First-principles data

Calculations on the dissociation of adsorbed SiH₂Cl₂ into adsorbed SiH₂Cl and Cl on Br-covered, Si-terminated tetragonal WSi₂(112) (6.4 Br nm⁻²) (1.24 nm² cell) with harmonic transition-state theory on r2SCAN+rVV10//rev-vdW-DF2 (remark: the same calculation in rev-vdW-DF2 missed its lab check on clean surfaces' barriers; the surface itself rearranges; an adsorbed state may be short-lived; the layer has a lower arrangement that the search missed) yield a base-10 logarithm of the forward reaction rate constant in s⁻¹ at 200 °C of -9.9, a base-10 logarithm of the forward reaction rate constant in s⁻¹ at 300 °C of -6.2 and a base-10 logarithm of the forward reaction rate constant in s⁻¹ at 400 °C of -3.6.
Calculations on the protonolysis channel of the gas-phase MoF₅ + HN(CH₃)₂ reaction leading to Mo(N(CH₃)₂)F₄ + HF with ωB97X-D3(BJ) yield an activation entropy ΔS‡ at 298 K and 1 bar for the doublet pathway from isolated reactants of -176.7 J/(mol K) and a ΔZPVE from the separated reactants to the doublet TS of -1.5 kJ mol⁻¹.
Calculations on Zn(C₂H₅)₂ adsorbed on Br-precovered Mo(110) with 5.3 Br atoms per nm² (1.12 nm² cell) with RPBE//rev-vdW-DF2 (remark: the same calculation in rev-vdW-DF2 missed its lab check on clean surfaces; the layer rearranges into a higher form than its reference, and a lower one may exist; an adsorbed state may be short-lived; it may split as it lands) yield a coverage-induced change in adsorption energy from the clean surface (positive if weaker) of 1.01 eV.
Calculations on perovskite BaZrO3 with 1 Mg for Zr and 2 Nb for Zr in 8 formula units (lowest arrangement found, stress-free, space group P4/m) with r2SCAN+rVV10 (remark: not checked against measurements; its symmetry isn't settled) yield an effective CN of Mg atoms of 5.8, a largest Mg displacement magnitude u_max from ideal positions of 0.00 Å, a mean niobium–ligand distance of 2.001 Å, a minimum Nb bond distance d_min of 1.966 Å, an effective CN of Nb atoms of 6 and a largest Nb displacement magnitude u_max from ideal positions of 0.00 Å.
Calculations on an extra Ru atom in amorphous TiSi2O6 (charge +2, Fermi level at mid-gap, mean over cells' lowest sites) with PBEsol on r2SCAN geometries (remark: not checked against measurements; a learned potential made the glass) yield a solution energy referenced to bulk Ru of 2.72 eV and a solution energy relative to a free ruthenium atom of -5.04 eV.
With r2SCAN meta-GGA, we obtain for Hf on Si's site in IrSi (Pnma) a Bader charge on Hf of 1.85 e, a Hf site moment, m(Hf) of 0 μ_B, a relaxation volume of 9.4 Å3, a d_min(Hf-Ir) of 2.56 Å and a d_min(Hf-Si) of 2.87 Å.
With HISS + transition-state theory with r2SCAN prefactors, we obtain for H at an interstitial site in amorphous In-Ga-Zn oxide (In:Ga:Zn = 1:2:1 at. ratio) (171-atom sample no. 2) (remark: a learned potential made the glass; the activation energy is too high, to judge by measurements) a log10 of the defect diffusivity in cm²/s, charge +1, 100 °C of -18.7, a log10 of the defect diffusivity in cm²/s, charge +1, 200 °C of -15.1, a log10 of the defect diffusivity in cm²/s, charge +1, 300 °C of -12.8 and a log10 of the defect diffusivity in cm²/s, charge +1, 400 °C of -11.3.
Calculations on an In atom (bonded to 4 O; 3.48 Å from the defect) at interstitial H (charge -1; as H on metal; nearest metals Zn at 1.6 Å, Ga at 2.9 Å, In at 3.0 Å, Zn at 3.0 Å and In at 3.5 Å) in amorphous InGaZnO_x (In/Ga/Zn molar ratio 2/1/2) with HSE06 on r2SCAN geometries (remark: such values missed their lab check, which had only other elements; a learned potential made the glass; usually not the lowest form at this charge) yield a C_Q (e²qQ/h) of ¹¹⁵In of 278 MHz.
With HSE06//r2SCAN+rVV10, we obtain for GaN(101̄0) with 4.1 × 10¹⁴ NH₂ cm⁻² replaced by Br, starting from one NH₂ per top Ga and one H per top N (0.99 nm² cell) a HOMO level of the slab's upper half relative to vacuum of -6.64 eV and a local LUMO energy in the slab's upper half (vacuum level as zero) of -2.99 eV.
With PBEsol on HSE06 geometries, we obtain for an osmium substitutional on indium in cubic indium oxide (charge +2, spin 3/2, on the In site with 6 O at a mean 2.18 Å, about S6 symmetry, nucleus: O with 4 In at 2.11 to 2.25 Å, 4.01 Å from the atom with the most spin, mean of 6 alike) an a_iso(¹⁷O) of -0.69 MHz, a ¹⁷O anisotropic hfi parameter (A∥ − a)/2 of -0.31 MHz, a ¹⁷O nuclear quadrupole coupling e²Qq/h of 1.66 MHz and a local spin population from Voronoi analysis of 0.005 electrons.
Calculations on an interstitial silver atom in triclinic ordered GeSe₀.₇₅S₀.₂₅ (P1̄) (an ordered alloy) with r2SCAN+rVV10 with HSE06 band edges (remark: a lower state may be missing; less sure for a partly filled d or f shell) yield an ε(1+/1−) − Ev of 0.95 eV and an Ec − ε(1+/1−) of 0.50 eV.
With harmonic transition-state theory on rev-vdW-DF2, we obtain for the dissociation of adsorbed SiHBr into adsorbed SiBr and adsorbed H on the Si-terminated (021) surface of ZrSi₂ (c < a < b setting) (remark: this method missed its lab check on barriers) a base-10 logarithm of the forward reaction rate constant in s⁻¹ at 200 °C of 10.6, a base-10 logarithm of the forward reaction rate constant in s⁻¹ at 300 °C of 11.0, a base-10 logarithm of the forward reaction rate constant in s⁻¹ at 400 °C of 11.3 and a log10 kb (s⁻¹ per site, unit coverages) at 300 °C of 5.4.